First-principles data

the reaction Ru(CO)4* → Ru(CO)3* + CO* on Ru(0001) precovered with 7.9 O per nm² (1.02 nm² cell) was studied in harmonic transition-state theory on r2SCAN+rVV10//rev-vdW-DF2 (remark: the same calculation in rev-vdW-DF2 missed its lab check on clean surfaces' barriers; a ligand is bound by another atom than usual), where its log10 kf(200 °C) in s⁻¹ equals 10.5, its log10 kf(300 °C) in s⁻¹ equals 10.9 and its log10 kf(400 °C) in s⁻¹ equals 11.2.
Within harmonic transition-state theory on optB88-vdW//rev-vdW-DF2, *H2O → *OH + *H on CO*-precovered Ir(111), 7.8 CO* nm⁻² (1.03 nm² surface supercell) (remark: the same calculation in rev-vdW-DF2 missed its lab check on clean surfaces' barriers; the layer rearranges into a higher form than its reference, and a lower one may exist) is found to have a log10 kf(200 °C) in s⁻¹ of 4.2, a log10 kf(300 °C) in s⁻¹ of 5.6, a log10 kf(400 °C) in s⁻¹ of 6.5, a log10 of the reverse rate coefficient in s⁻¹ per surface site at 300 °C, for unit coverages of the reacting species of 8.6 and a log10 of the reactive uptake coefficient at 300 °C, excluding site blocking by the layer of -7.7.